Relaxed structures from a DFT study of an O vacancy holding one H in amorphous In-Sn oxide (In:Sn = 1:1)

They can include metastable forms and reference structures, such as a clean host or a free molecule. Learned potentials proposed many of the starting structures, and made any amorphous part.

A periodic cell (HIn28O97Sn28, net moment 1 μB), relaxed in HSE06:
154
Lattice="12.6706 0 0 0 12.6706 0 0 0 12.6706" pbc="T T T"
Sn 12.395 1.36 0.138
O 4.043 3.743 0.112
O 1.637 1.815 0.175
O 8.642 3.997 0.217
In 12.582 6.634 0.159
In 1.926 3.88 0.273
O 11.218 10.076 0.321
In 0.672 10.304 0.35
O 8.985 11.402 0.338
O 6.802 0.945 0.412
O 10.632 2.206 0.376
In 8.676 1.773 0.62
Sn 3.041 7.609 0.576
O 2.296 11.526 0.634
O 12.602 4.555 0.719
O 1.147 8.225 0.84
O 6.297 9.438 0.795
O 4.863 11.749 0.924
In 7.021 11.534 1.05
In 4.813 1.467 1.059
Sn 6.455 7.471 1.241
In 9.875 8.028 1.338
O 6.366 5.37 1.421
O 11.987 12.626 1.524
Sn 4.543 4.612 1.835
O 3.578 9.248 1.761
Sn 10.452 11.332 1.812
O 11.617 7.368 1.928
O 8.239 6.95 1.974
Sn 8.213 4.671 2.106
O 3.555 6.352 2.109
O 12.487 2.411 2.273
Sn 3.376 11.462 2.326
O 9.568 0.466 2.357
O 2.583 3.873 2.436
O 3.423 0.782 2.537
O 8.161 2.687 2.495
O 5.357 2.903 2.459
O 0.506 10.243 2.472
O 9.662 9.702 2.613
Sn 12.347 4.326 2.801
O 10.402 4.701 3.003
O 0.715 6.019 3.016
In 0.488 8.208 3.035
O 7.073 12.451 2.997
O 5.794 7.695 3.154
Sn 11.483 1.03 3.344
O 5 10.623 3.379
Sn 4.174 8.767 3.638
In 2.191 2.127 3.705
H 4.867 5.032 3.784
O 11.168 11.668 3.819
Sn 8.389 1.25 3.958
O 7.83 5.232 3.985
Sn 2.408 5.726 3.998
O 2.451 7.849 3.993
O 0.69 0.614 4.084
O 2.531 10.958 4.168
Sn 0.484 11.245 4.209
In 7.521 7.381 4.309
In 5.531 3.445 4.516
O 0.735 3.678 4.49
Sn 6.598 11.178 4.465
O 10.205 1.833 4.591
In 9.914 9.453 4.649
O 7.717 9.568 4.589
O 9.555 7.384 4.729
O 12.273 9.257 4.738
In 9.8 5.321 4.918
O 3.739 2.487 5.132
O 7.319 2.524 5.151
O 7.981 12.413 5.426
O 4.67 9.199 5.544
O 1.385 6.067 5.79
O 5.468 11.822 6.005
O 0.329 11.482 6.233
O 6.842 7.293 6.29
In 3.425 10.803 6.291
O 11.152 4.795 6.402
O 5.642 4.221 6.492
In 0.512 4.283 6.605
O 1.853 9.229 6.626
O 10.407 9.764 6.594
O 8.582 4.862 6.651
Sn 12.482 9.573 6.74
O 3 0.068 6.849
In 4.144 1.749 7.031
Sn 7.368 3.236 7.114
O 4.045 7.022 7.204
Sn 2.01 7.311 7.256
Sn 5.468 8.522 7.253
Sn 6.995 12.362 7.251
O 6.276 1.579 7.442
O 1.122 2.455 7.491
In 1.111 0.331 7.6
O 12.614 7.751 7.734
O 6.855 10.089 7.699
Sn 7.665 6.277 7.799
In 4.278 5.021 7.917
O 9.207 2.704 8.055
O 8.829 12.306 8.113
Sn 10.261 4.489 8.224
O 2.09 5.459 8.179
O 4.134 9.838 8.204
In 9.721 10.456 8.377
O 3.937 3.074 8.566
O 9.466 6.444 8.636
O 11.858 10.107 8.638
O 12.183 4.148 8.694
O 7.035 4.583 8.701
O 11.887 0.551 8.829
O 6.4 7.485 8.764
O 1.53 11.24 8.894
O 6.211 12.303 9.137
In 9.817 1.024 9.348
O 2.051 8.055 9.293
Sn 0.709 2.723 9.527
O 1.79 1.077 9.723
Sn 12.514 8.323 9.696
Sn 6.577 10.428 9.693
Sn 2.779 9.882 9.766
O 8.464 9.867 9.923
O 4.262 5.537 10.03
Sn 12.483 11.6 9.952
O 9.753 4.393 10.243
In 2.097 5.917 10.238
O 10.68 8.549 10.436
O 10.478 11.556 10.375
In 5.648 6.963 10.648
O 5.462 9.093 10.596
O 6.173 2.868 10.748
In 4.162 3.253 10.659
O 2.011 3.816 10.685
O 0.147 6.647 10.686
In 7.757 4.072 10.786
In 9.404 6.904 10.821
O 3.691 11.302 10.806
In 6.465 0.81 10.933
O 8.563 1.502 10.923
O 0.639 9.823 10.87
O 12.118 2.56 11.084
O 7.478 6.146 11.133
O 6.46 11.348 11.535
In 2.495 0.25 11.561
Sn 9.708 10.102 11.563
O 4.316 1.276 11.666
O 3.188 8.984 11.748
O 0.302 12.358 11.72
In 10.786 4.046 12.061
Sn 4.764 10.211 12.231
O 8.819 8.471 12.31
O 2.152 6.011 12.367
O 10.566 6.128 12.356
O 4.975 7.153 12.629

A periodic cell (HIn28O97Sn28, charge -1), relaxed in r2SCAN:
154
Lattice="12.6706 0 0 0 12.6706 0 0 0 12.6706" pbc="T T T"
O 1.65 1.798 0.131
O 4.103 3.765 0.065
Sn 12.401 1.356 0.163
O 8.661 3.981 0.198
In 12.613 6.619 0.188
In 1.967 3.866 0.266
O 11.185 10.027 0.336
O 8.974 11.441 0.348
O 6.786 0.952 0.405
In 0.657 10.283 0.365
O 10.656 2.23 0.485
In 8.685 1.744 0.617
Sn 3.057 7.587 0.555
O 2.284 11.518 0.625
O 12.612 4.537 0.701
O 6.304 9.453 0.786
O 1.157 8.216 0.851
O 4.845 11.771 0.906
In 4.78 1.499 1.038
Sn 6.559 7.456 1.125
In 6.996 11.543 1.061
O 6.407 5.361 1.337
In 9.95 7.986 1.312
O 12 12.608 1.552
O 3.587 9.273 1.711
Sn 4.553 4.638 1.843
Sn 10.445 11.314 1.834
O 8.306 6.909 1.982
O 11.659 7.303 2.017
Sn 8.227 4.666 2.093
O 3.634 6.419 2.094
O 12.585 2.404 2.296
O 2.616 3.79 2.336
Sn 3.368 11.46 2.328
O 9.569 0.46 2.371
O 5.392 2.899 2.426
O 3.41 0.78 2.531
O 8.173 2.68 2.492
O 0.49 10.214 2.486
O 9.631 9.667 2.596
Sn 12.441 4.349 2.822
O 10.464 4.668 2.995
O 0.886 5.991 3.018
O 7.058 12.464 3.01
O 5.884 7.701 3.068
In 0.55 8.159 3.092
O 5.011 10.611 3.346
Sn 11.495 1.05 3.357
Sn 4.236 8.707 3.565
In 2.187 2.143 3.687
H 5.149 5.051 3.661
O 11.138 11.652 3.842
Sn 8.391 1.246 3.967
O 7.865 5.201 3.993
O 0.683 0.606 4.121
O 2.486 7.919 4.051
O 2.522 10.989 4.182
Sn 0.469 11.234 4.223
Sn 2.495 5.742 4.265
In 7.564 7.365 4.266
In 5.563 3.464 4.489
O 0.744 3.661 4.544
Sn 6.593 11.161 4.47
O 10.209 1.848 4.612
In 9.931 9.452 4.636
O 7.729 9.555 4.603
O 9.587 7.368 4.758
O 12.268 9.257 4.764
In 9.843 5.289 4.906
O 3.782 2.467 5.099
O 7.333 2.513 5.171
O 8.004 12.387 5.436
O 4.721 9.216 5.494
O 1.104 6.252 5.797
O 5.449 11.862 5.991
O 6.824 7.275 6.244
In 3.424 10.798 6.244
O 0.271 11.503 6.253
O 11.153 4.766 6.426
O 5.67 4.244 6.478
In 0.526 4.331 6.637
O 10.366 9.768 6.601
O 8.599 4.859 6.65
O 1.831 9.278 6.667
O 2.989 0.055 6.846
Sn 12.441 9.594 6.774
In 4.162 1.722 6.997
Sn 7.377 3.246 7.137
O 4.011 7.049 7.195
Sn 1.955 7.34 7.249
Sn 5.471 8.523 7.212
Sn 6.996 12.372 7.25
O 6.285 1.593 7.471
O 1.077 2.452 7.494
In 1.101 0.325 7.594
O 6.896 10.111 7.668
In 4.245 5.014 7.842
Sn 7.677 6.296 7.766
O 12.556 7.778 7.782
O 9.209 2.723 8.125
O 2.057 5.43 8.102
O 4.165 9.856 8.188
O 8.816 12.345 8.153
Sn 10.268 4.517 8.251
In 9.647 10.455 8.373
O 3.902 3.068 8.52
O 9.476 6.492 8.624
O 7.045 4.62 8.719
O 6.423 7.523 8.745
O 11.784 10.128 8.67
O 12.187 4.19 8.755
O 11.887 0.573 8.85
O 1.503 11.21 8.898
O 6.152 12.305 9.118
O 2.043 8.019 9.295
In 9.835 1.034 9.411
Sn 0.661 2.685 9.529
O 1.784 1.052 9.714
Sn 12.464 8.321 9.735
Sn 2.785 9.86 9.75
Sn 6.52 10.424 9.671
O 8.415 9.85 9.937
O 4.224 5.523 9.97
Sn 12.452 11.596 9.97
In 2.054 5.889 10.199
O 9.76 4.497 10.292
O 10.434 11.586 10.416
O 10.633 8.545 10.489
O 6.166 2.849 10.647
In 4.148 3.251 10.616
In 5.62 6.939 10.594
O 5.414 9.082 10.579
O 1.98 3.796 10.668
O 0.1 6.615 10.691
In 7.754 4.052 10.804
In 9.383 6.871 10.835
O 3.704 11.296 10.786
In 6.437 0.799 10.929
O 0.602 9.809 10.89
O 8.564 1.554 10.97
O 12.036 2.508 11.075
O 7.444 6.144 11.184
In 2.491 0.222 11.549
O 6.459 11.341 11.524
O 4.307 1.274 11.632
Sn 9.643 10.1 11.584
O 3.141 8.982 11.727
O 0.281 12.337 11.744
In 10.788 4.061 12.115
Sn 4.74 10.191 12.247
O 2.154 5.997 12.337
O 10.551 6.179 12.436
O 8.746 8.453 12.354
O 4.997 7.187 12.573

A periodic cell (HIn28O97Sn28, charge -1), relaxed in HSE06:
154
Lattice="12.6706 0 0 0 12.6706 0 0 0 12.6706" pbc="T T T"
O 4.072 3.788 0.064
Sn 12.402 1.366 0.16
O 1.647 1.797 0.15
O 8.648 3.992 0.209
In 12.609 6.623 0.173
In 1.947 3.864 0.254
O 11.212 10.068 0.329
O 6.797 0.935 0.407
O 10.627 2.193 0.377
In 0.67 10.284 0.37
O 8.975 11.395 0.352
In 8.671 1.764 0.62
Sn 3.055 7.594 0.564
O 2.286 11.518 0.634
O 12.62 4.554 0.719
O 1.161 8.216 0.843
O 6.303 9.431 0.787
O 4.856 11.737 0.912
In 4.791 1.464 1.046
In 7.007 11.528 1.051
Sn 6.459 7.449 1.22
In 9.911 7.998 1.339
O 6.365 5.36 1.376
O 11.984 12.621 1.535
Sn 4.51 4.613 1.847
O 3.581 9.257 1.751
Sn 10.449 11.326 1.823
O 8.252 6.933 1.953
O 11.649 7.337 1.962
Sn 8.188 4.671 2.087
O 3.646 6.411 2.074
O 12.497 2.416 2.263
O 2.586 3.772 2.329
Sn 3.374 11.442 2.325
O 9.562 0.463 2.357
O 5.357 2.884 2.418
O 3.421 0.756 2.529
O 8.166 2.689 2.49
O 0.509 10.215 2.49
O 9.676 9.679 2.612
Sn 12.436 4.346 2.825
O 10.478 4.687 3.016
O 7.072 12.44 2.999
O 0.84 6.002 3.067
O 5.844 7.71 3.143
In 0.532 8.166 3.074
Sn 11.488 1.044 3.345
O 5.001 10.607 3.375
Sn 4.194 8.729 3.614
In 2.199 2.132 3.682
H 5.12 5.023 3.672
O 11.16 11.668 3.821
Sn 8.385 1.246 3.955
O 7.878 5.236 3.97
O 2.459 7.909 4.048
O 0.688 0.611 4.074
O 2.525 10.989 4.181
Sn 0.478 11.244 4.212
Sn 2.472 5.747 4.279
In 7.55 7.378 4.304
In 5.519 3.441 4.489
O 0.724 3.63 4.53
Sn 6.596 11.164 4.465
O 10.197 1.818 4.598
In 9.937 9.449 4.649
O 7.736 9.569 4.594
O 9.576 7.38 4.745
O 12.272 9.273 4.761
In 9.834 5.306 4.9
O 3.771 2.429 5.104
O 7.311 2.52 5.141
O 7.978 12.408 5.425
O 4.689 9.206 5.528
O 1.118 6.213 5.849
O 5.466 11.827 5.998
O 0.308 11.511 6.241
O 6.829 7.285 6.272
In 3.42 10.802 6.264
O 11.124 4.754 6.42
O 5.632 4.214 6.481
In 0.492 4.307 6.621
O 8.569 4.862 6.63
O 10.39 9.774 6.604
O 1.834 9.265 6.666
Sn 12.463 9.608 6.764
O 3.007 0.058 6.876
In 4.158 1.739 7.016
Sn 7.362 3.242 7.102
O 4.006 7.045 7.205
Sn 5.455 8.52 7.239
Sn 6.994 12.361 7.246
Sn 1.956 7.336 7.273
O 6.284 1.579 7.439
O 1.094 2.46 7.502
In 1.115 0.336 7.613
O 6.858 10.093 7.691
Sn 7.662 6.273 7.779
O 12.574 7.805 7.787
In 4.242 5.021 7.868
O 9.193 2.708 8.072
O 8.823 12.311 8.119
Sn 10.25 4.486 8.239
O 2.074 5.454 8.151
O 4.138 9.848 8.194
In 9.7 10.455 8.388
O 3.929 3.073 8.544
O 9.458 6.438 8.633
O 12.172 4.162 8.721
O 7.042 4.584 8.694
O 6.404 7.49 8.744
O 11.826 10.153 8.656
O 11.873 0.576 8.856
O 1.514 11.238 8.915
O 6.2 12.306 9.129
O 2.049 8.053 9.304
In 9.807 1.024 9.361
Sn 0.69 2.718 9.533
O 1.775 1.07 9.722
Sn 12.497 8.343 9.73
Sn 6.56 10.431 9.682
Sn 2.785 9.883 9.755
O 8.445 9.871 9.934
O 4.253 5.54 9.986
Sn 12.464 11.617 9.971
In 2.087 5.913 10.223
O 9.758 4.406 10.265
O 10.653 8.555 10.432
O 10.456 11.57 10.405
In 4.168 3.268 10.638
In 5.647 6.951 10.615
O 5.444 9.093 10.571
O 6.176 2.858 10.708
O 2.009 3.814 10.663
O 0.139 6.653 10.692
In 7.759 4.061 10.781
In 9.404 6.891 10.827
O 3.695 11.3 10.802
In 6.451 0.804 10.934
O 8.554 1.506 10.931
O 0.615 9.83 10.889
O 12.122 2.573 11.106
O 7.477 6.139 11.117
O 6.457 11.342 11.527
In 2.49 0.238 11.557
Sn 9.692 10.1 11.577
O 4.311 1.277 11.653
O 3.174 8.988 11.742
O 0.291 12.363 11.733
In 10.793 4.051 12.092
Sn 4.763 10.191 12.229
O 2.155 6.009 12.345
O 8.826 8.459 12.324
O 10.574 6.144 12.375
O 4.998 7.195 12.575

A periodic cell (HIn28O97Sn28, charge +1), relaxed in r2SCAN:
154
Lattice="12.6706 0 0 0 12.6706 0 0 0 12.6706" pbc="T T T"
Sn 12.362 1.329 0.126
O 1.613 1.777 0.148
O 4.127 3.632 0.079
In 1.892 3.841 0.203
O 8.634 3.975 0.218
In 12.589 6.629 0.185
O 11.179 10.023 0.346
In 0.654 10.293 0.364
O 8.961 11.443 0.369
O 6.741 1.027 0.474
O 10.656 2.261 0.54
Sn 3.039 7.613 0.559
In 8.673 1.766 0.675
O 12.568 4.553 0.711
O 2.269 11.544 0.654
O 1.138 8.214 0.847
O 6.29 9.452 0.822
O 4.843 11.789 0.912
In 4.775 1.601 1.065
In 6.983 11.566 1.094
Sn 6.525 7.468 1.176
In 9.945 7.988 1.317
O 6.354 5.365 1.475
O 11.978 12.61 1.541
Sn 4.441 4.696 1.721
O 3.58 9.28 1.725
Sn 10.432 11.3 1.841
O 8.297 6.89 1.999
O 11.64 7.274 2.034
Sn 8.29 4.719 2.077
O 3.605 6.438 2.136
O 12.614 2.43 2.329
O 2.532 3.843 2.251
Sn 3.379 11.505 2.33
O 9.56 0.484 2.367
O 3.447 0.845 2.533
O 0.461 10.2 2.483
O 8.056 2.734 2.585
O 9.616 9.653 2.61
O 5.202 3.137 2.691
Sn 12.395 4.391 2.822
O 10.377 4.693 3.02
O 0.885 6.008 3.021
O 7.073 12.488 3.045
O 5.842 7.699 3.116
In 0.538 8.157 3.089
Sn 11.512 1.035 3.335
O 5.026 10.65 3.347
In 2.036 2.154 3.52
Sn 4.217 8.777 3.596
O 11.125 11.639 3.835
Sn 8.456 1.196 4.011
O 7.725 5.206 4.003
O 0.691 0.567 4.08
O 2.504 7.895 4.06
Sn 2.541 5.757 4.177
O 2.535 10.966 4.163
Sn 0.469 11.207 4.22
In 7.535 7.455 4.301
In 6.198 3.743 4.358
O 0.726 3.71 4.525
Sn 6.587 11.185 4.501
O 10.266 1.851 4.601
In 9.945 9.462 4.645
O 7.734 9.584 4.628
O 9.549 7.353 4.755
O 12.272 9.237 4.77
In 9.821 5.3 4.967
O 3.494 2.488 5.15
H 3.54 3.457 5.197
O 7.542 2.486 5.286
O 4.738 9.259 5.516
O 8.032 12.361 5.467
O 1.249 6.188 5.782
O 5.452 11.908 6.016
O 0.292 11.486 6.246
O 5.621 4.115 6.334
O 6.802 7.272 6.261
In 3.416 10.805 6.28
O 11.157 4.787 6.458
In 0.539 4.329 6.642
O 10.38 9.741 6.61
O 8.567 4.867 6.668
O 1.851 9.258 6.663
O 2.994 0.078 6.816
Sn 12.461 9.577 6.781
In 4.216 1.697 6.994
Sn 7.375 3.232 7.215
O 4.053 7.035 7.19
Sn 5.474 8.545 7.239
Sn 1.994 7.323 7.265
Sn 7.018 12.355 7.284
O 6.29 1.576 7.488
O 1.042 2.451 7.497
In 1.107 0.333 7.581
O 6.904 10.126 7.687
Sn 7.683 6.333 7.787
O 12.585 7.752 7.776
In 4.338 5.031 7.869
O 2.093 5.425 8.121
O 9.175 2.756 8.213
O 4.164 9.857 8.214
O 8.839 12.356 8.177
Sn 10.284 4.525 8.289
In 9.658 10.457 8.371
O 3.929 3.085 8.468
O 9.474 6.487 8.649
O 6.883 4.675 8.657
O 11.793 10.107 8.675
O 12.194 4.206 8.789
O 6.439 7.56 8.775
O 11.902 0.592 8.876
O 1.51 11.222 8.882
O 6.173 12.301 9.151
O 2.06 8.013 9.304
In 9.836 1.023 9.474
Sn 0.635 2.66 9.524
O 1.816 1.07 9.718
Sn 12.473 8.303 9.737
Sn 6.539 10.423 9.705
Sn 2.769 9.864 9.767
O 8.434 9.845 9.943
O 4.239 5.504 10.004
Sn 12.46 11.586 9.957
In 2.075 5.883 10.206
O 9.73 4.504 10.314
O 10.446 11.589 10.427
O 10.652 8.535 10.519
O 6.164 2.834 10.58
In 4.13 3.194 10.568
In 5.616 6.946 10.619
O 5.444 9.084 10.63
O 1.978 3.777 10.666
O 0.121 6.606 10.71
In 7.733 4.041 10.81
O 3.701 11.293 10.801
In 9.363 6.887 10.859
O 0.631 9.804 10.88
In 6.432 0.795 10.966
O 8.559 1.551 11.039
O 12.001 2.496 11.075
O 7.431 6.119 11.192
In 2.495 0.222 11.559
O 4.314 1.264 11.633
Sn 9.645 10.103 11.594
O 6.476 11.355 11.564
O 3.156 8.982 11.738
O 0.283 12.32 11.737
In 10.771 4.064 12.116
Sn 4.743 10.207 12.265
O 2.191 5.971 12.362
O 8.735 8.457 12.366
O 10.522 6.176 12.456
O 4.981 7.122 12.618

A periodic cell (HIn28O97Sn28, charge +1), relaxed in HSE06:
154
Lattice="12.6706 0 0 0 12.6706 0 0 0 12.6706" pbc="T T T"
Sn 12.37 1.341 0.127
O 4.119 3.616 0.116
O 1.618 1.777 0.165
In 1.876 3.837 0.196
O 8.621 3.986 0.223
In 12.583 6.632 0.172
O 11.205 10.064 0.339
O 10.631 2.233 0.447
In 0.667 10.294 0.37
O 8.96 11.402 0.375
O 6.738 1.022 0.483
Sn 3.04 7.618 0.566
In 8.66 1.782 0.669
O 12.572 4.571 0.726
O 2.268 11.547 0.665
O 1.143 8.21 0.836
O 6.296 9.422 0.816
O 4.853 11.748 0.912
In 4.775 1.608 1.061
In 6.988 11.558 1.081
Sn 6.438 7.454 1.258
In 9.91 7.998 1.339
O 6.307 5.36 1.521
O 11.961 12.625 1.525
Sn 4.393 4.678 1.757
O 3.575 9.263 1.758
Sn 10.434 11.311 1.831
O 8.255 6.889 1.954
O 11.632 7.303 1.983
Sn 8.261 4.727 2.067
O 3.603 6.438 2.123
O 2.492 3.83 2.247
O 12.552 2.435 2.298
Sn 3.392 11.498 2.323
O 9.554 0.488 2.351
O 3.462 0.837 2.517
O 0.474 10.196 2.484
O 8.053 2.743 2.575
O 9.66 9.661 2.623
O 5.17 3.147 2.737
Sn 12.378 4.385 2.82
O 10.37 4.712 3.027
O 7.092 12.46 3.031
O 0.83 6.014 3.081
In 0.519 8.161 3.071
O 5.81 7.713 3.179
Sn 11.509 1.028 3.321
O 5.017 10.645 3.372
In 2.037 2.149 3.512
Sn 4.175 8.794 3.635
O 11.146 11.653 3.812
O 0.695 0.568 4.034
Sn 8.453 1.197 3.995
O 7.716 5.226 3.986
O 2.474 7.888 4.06
Sn 2.512 5.768 4.199
O 2.539 10.971 4.152
Sn 0.478 11.213 4.206
In 7.513 7.473 4.345
In 6.209 3.771 4.362
O 0.674 3.673 4.509
Sn 6.593 11.186 4.491
O 10.259 1.824 4.581
O 7.743 9.596 4.62
O 9.53 7.355 4.729
In 9.954 9.45 4.655
O 12.274 9.25 4.766
In 9.8 5.309 4.962
O 3.437 2.48 5.176
H 3.543 3.44 5.171
O 7.541 2.497 5.261
O 4.705 9.24 5.543
O 8.007 12.383 5.453
O 1.262 6.14 5.838
O 5.469 11.863 6.018
O 0.329 11.492 6.231
O 5.605 4.106 6.332
O 6.807 7.284 6.293
In 3.415 10.806 6.294
O 11.12 4.771 6.451
In 0.494 4.292 6.616
O 8.534 4.869 6.647
O 10.403 9.74 6.611
O 1.852 9.243 6.66
O 3.015 0.079 6.843
Sn 12.482 9.589 6.771
In 4.204 1.719 7.005
Sn 7.366 3.22 7.188
O 4.045 7.03 7.199
Sn 1.988 7.319 7.291
Sn 5.455 8.543 7.265
Sn 7.012 12.339 7.276
O 6.283 1.56 7.447
O 1.059 2.455 7.507
In 1.125 0.34 7.598
O 6.865 10.109 7.71
Sn 7.663 6.303 7.802
O 12.599 7.778 7.783
In 4.318 5.038 7.891
O 8.843 12.316 8.142
O 9.164 2.734 8.163
O 2.112 5.454 8.177
O 4.135 9.851 8.213
Sn 10.267 4.492 8.281
In 9.709 10.449 8.385
O 3.965 3.091 8.492
O 6.892 4.632 8.646
O 9.451 6.431 8.657
O 11.835 10.135 8.659
O 12.18 4.176 8.751
O 6.414 7.523 8.772
O 11.887 0.6 8.887
O 1.52 11.248 8.896
O 6.221 12.306 9.16
O 2.062 8.049 9.313
In 9.805 0.999 9.431
Sn 0.666 2.691 9.529
O 1.803 1.082 9.726
Sn 12.508 8.327 9.734
Sn 6.58 10.434 9.716
Sn 2.771 9.887 9.77
O 8.462 9.864 9.941
O 4.269 5.516 10.024
Sn 12.473 11.609 9.959
In 2.109 5.904 10.236
O 9.729 4.412 10.29
O 10.466 11.574 10.413
O 10.672 8.549 10.459
In 4.155 3.212 10.593
In 5.639 6.962 10.639
O 5.469 9.098 10.613
O 6.178 2.848 10.656
O 2.016 3.789 10.668
O 0.164 6.646 10.716
In 7.734 4.068 10.796
In 9.386 6.913 10.847
O 3.693 11.292 10.819
O 0.643 9.828 10.88
In 6.441 0.8 10.974
O 8.553 1.483 11.012
O 12.098 2.567 11.113
O 7.465 6.13 11.131
In 2.497 0.234 11.565
O 4.317 1.266 11.637
Sn 9.69 10.107 11.588
O 6.475 11.356 11.566
O 3.189 8.982 11.749
O 0.291 12.348 11.728
In 10.778 4.057 12.094
Sn 4.767 10.198 12.249
O 8.814 8.468 12.338
O 2.206 5.969 12.373
O 10.544 6.146 12.392
O 4.983 7.129 12.618

A periodic cell (HIn28O97Sn28, charge +1), relaxed in r2SCAN:
154
Lattice="12.6706 0 0 0 12.6706 0 0 0 12.6706" pbc="T T T"
O 4.145 3.693 0.103
Sn 12.423 1.338 0.174
O 1.68 1.777 0.174
In 1.937 3.85 0.243
In 12.623 6.62 0.195
O 8.663 3.994 0.285
O 11.174 10.032 0.308
O 8.954 11.448 0.349
In 0.662 10.281 0.377
O 6.762 1.035 0.453
O 10.685 2.232 0.525
Sn 3.07 7.617 0.552
In 8.708 1.748 0.685
O 12.611 4.541 0.738
O 2.264 11.552 0.665
O 6.308 9.504 0.822
O 1.167 8.214 0.854
O 4.838 11.814 0.899
In 4.763 1.574 1.044
In 6.985 11.594 1.089
Sn 6.543 7.517 1.213
In 9.951 7.958 1.295
O 6.358 5.386 1.493
O 11.998 12.591 1.554
O 3.6 9.286 1.715
Sn 4.488 4.678 1.799
Sn 10.438 11.284 1.815
O 8.294 6.917 2.01
O 11.659 7.274 2.021
O 3.636 6.443 2.117
Sn 8.195 4.662 2.19
O 12.634 2.395 2.344
O 2.598 3.805 2.307
Sn 3.384 11.502 2.335
O 9.572 0.447 2.373
O 0.439 10.176 2.482
O 3.477 0.836 2.581
O 8.149 2.669 2.553
O 5.344 3.039 2.56
O 9.607 9.639 2.568
Sn 12.43 4.361 2.853
O 0.913 5.982 3.045
O 10.457 4.657 3.052
O 5.867 7.726 3.136
In 0.551 8.131 3.095
O 7.045 12.504 3.053
Sn 11.501 1.011 3.349
O 5.021 10.65 3.348
In 2.063 2.128 3.624
Sn 4.224 8.77 3.59
O 11.109 11.598 3.831
Sn 8.441 1.208 3.994
O 0.667 0.543 4.126
O 7.865 5.257 4.07
O 2.511 7.9 4.061
Sn 2.588 5.751 4.189
O 2.518 10.953 4.162
Sn 0.454 11.176 4.219
In 7.603 7.433 4.281
Sn 6.589 11.172 4.508
O 10.249 1.804 4.637
In 5.426 2.824 4.575
O 0.747 3.659 4.561
In 9.963 9.495 4.607
O 7.749 9.588 4.627
O 9.611 7.406 4.805
O 12.276 9.212 4.773
In 9.863 5.338 4.949
O 3.553 2.374 5.19
O 7.38 2.507 5.18
O 4.742 9.248 5.513
O 7.983 12.416 5.479
H 5.96 5.186 5.655
O 1.284 6.168 5.795
O 5.413 11.892 5.982
O 5.572 4.396 6.072
O 6.782 7.225 6.238
O 0.175 11.455 6.237
In 3.419 10.786 6.255
O 11.19 4.792 6.455
In 0.581 4.309 6.647
O 10.342 9.75 6.594
O 8.607 4.852 6.695
O 1.817 9.268 6.682
Sn 12.408 9.544 6.789
O 2.861 12.65 6.861
Sn 7.368 3.257 7.131
In 3.606 1.814 7.206
O 4.059 7.087 7.214
Sn 5.505 8.576 7.235
Sn 6.899 12.514 7.25
O 6.099 1.725 7.338
Sn 1.985 7.335 7.275
O 1.31 2.409 7.469
In 0.955 0.239 7.561
O 6.889 10.169 7.669
Sn 7.713 6.353 7.784
O 12.558 7.738 7.786
In 4.413 5.153 7.955
O 9.119 2.753 8.201
O 2.103 5.459 8.155
O 4.167 9.876 8.215
O 8.75 12.419 8.171
Sn 10.298 4.487 8.265
In 9.574 10.509 8.304
O 6.675 4.736 8.44
O 4.008 3.236 8.538
O 12.223 4.03 8.683
O 9.498 6.444 8.656
O 11.733 10.115 8.679
O 6.485 7.599 8.765
O 11.923 0.621 8.902
O 1.457 11.222 8.929
O 6.118 12.39 9.121
O 2.03 8.043 9.31
In 9.809 1.026 9.469
Sn 0.717 2.634 9.563
O 1.941 1.09 9.685
Sn 12.452 8.305 9.744
Sn 6.513 10.498 9.667
Sn 2.769 9.88 9.758
O 8.41 9.902 9.92
Sn 12.412 11.555 10.002
O 4.251 5.595 10.076
In 2.082 5.912 10.229
O 9.804 4.447 10.31
O 10.41 11.638 10.435
O 6.205 2.883 10.531
O 10.626 8.535 10.513
In 4.186 3.3 10.636
In 5.688 6.997 10.633
O 5.47 9.123 10.613
O 2.016 3.8 10.689
O 0.107 6.597 10.701
O 3.708 11.306 10.794
In 7.834 3.959 10.922
In 9.392 6.859 10.855
O 0.583 9.795 10.91
In 6.418 0.84 10.962
O 8.571 1.621 11.042
O 12.105 2.525 11.126
O 7.477 6.045 11.059
O 6.469 11.403 11.528
In 2.519 0.232 11.55
O 4.332 1.312 11.624
Sn 9.613 10.099 11.574
O 3.168 8.993 11.725
O 0.314 12.355 11.725
In 10.815 4.061 12.165
O 8.717 8.434 12.344
Sn 4.759 10.218 12.255
O 2.186 5.986 12.373
O 10.554 6.173 12.451
O 5.039 7.189 12.617
